DFT results

Formula & Case & Functional & Calculated highest occupied to lowest unoccupied eigenvalue gap [eV] & Total magnetic moment per cell [μ_B] & Largest on-site spin moment [μ_B] \\
\hline
pyrite platinum pernitride & Mn_{Pt}, x_Mn = 25% & HSE06 & 0.144 & 3 & 3.319 \\